DFT results

Within r2SCAN+rVV10, the reaction Ge-Se + NH3 → Ge-NH2 + H-Se of one molecule with one Ge-Se bond in amorphous phase of GeSe (pristine site before the molecule arrives: 2.51 Å Ge–Se bond selected for low product energy, Ge coordinated by 3 Se, leaving Se by 2 Ge, angle to the bond 101°) (remark: a learned potential made the glass) is found to have a Bader charge on Ge at the site of attack of 0.70 e and a Bader effective charge of the departing Se atom of -0.64 e.